First-principles data

Zr4BiSb in I4mm, tetragonal by r2SCAN -> shear modulus 26.1 GPa, Young's modulus 72.5 GPa, Poisson ratio 0.39, density 8.27 g/cm³, hydrostatic bulk modulus 108 GPa, universal anisotropy index 4.0
Mn3OF5 in P1, triclinic by r2SCAN+U -> energy above hull 36 meV/atom, density 4.14 g/cm³
Ti4GeN2 in Cmcm by r2SCAN -> shear modulus 115 GPa, Young's modulus 289 GPa, Poisson ratio 0.26, density 5.63 g/cm³, hydrostatic bulk modulus 201 GPa, universal anisotropy index 0.32
Sr3BiV3O12 in C2/m, monoclinic by r2SCAN -> electrons per atom (filled shells, Bi 6s) 1.8, band centre from the valence band top (filled shells, Bi 6s) -8.07 eV, electrons per atom (filled shells, Bi 6p) 1.2, band centre from the valence band top (filled shells, Bi 6p) -3.75 eV, electrons per atom (filled shells, V 3d) 3.0, band centre from the valence band top (filled shells, V 3d) -3.08 eV
TiMnSi in Pnma, orthorhombic by r2SCAN -> elastic constant (C11) 242 GPa, elastic constant (C12) 96.8 GPa, elastic constant (C13) 42.1 GPa, elastic constant (C22) 224 GPa, elastic constant (C23) 76.5 GPa, elastic constant (C33) 270 GPa
Ti4AlC2P in P-6m2, hexagonal by r2SCAN -> mean Bader basin volume (Ti) 9.4 Å³, mean Bader basin volume (Al) 23.1 Å³, mean Bader basin volume (C) 13.3 Å³, mean Bader basin volume (P) 18.9 Å³
PtInTeO6 in P42nm by r2SCAN -> resistivity times mean free path along worst axis 202 ×10⁻¹⁶ Ω m²
ordered ZrPtCuIn0.5Al0.5 in P-4m2, tetragonal by r2SCAN -> mean Bader basin volume (Zr) 13.2 Å³, mean Bader basin volume (Pt) 25.1 Å³, mean Bader basin volume (Cu) 15.1 Å³, mean Bader basin volume (In) 17.6 Å³, mean Bader basin volume (Al) 8.3 Å³